Task: estimate the PBEsol result for Ca₂Pd₂Si (Immm, #71) (remark: without LO-TO splitting).
Answer: highest optical phonon frequency at Γ 331 cm^-1

Q: What does PBEsol give for Cd2Zn2SeTe3 (Cm) (remark: without LO-TO splitting)?
A: The highest optical phonon frequency at Γ is 185 cm^-1.

Task: estimate the PET-OMat-S (machine-learned potential) result for ordered Sn₀.₂₅Ge₀.₆₂₅Si₀.₁₂₅ (P3m1, #156) (remark: without LO-TO splitting).
Answer: highest optical phonon frequency at Γ 360 cm^-1

Task: estimate the r2SCAN result for InGa₂N₂As (Imm2, #44) (biaxially strained by -1.5% in the (001) plane) (remark: without LO-TO splitting).
Answer: highest optical phonon frequency at Γ 558 cm^-1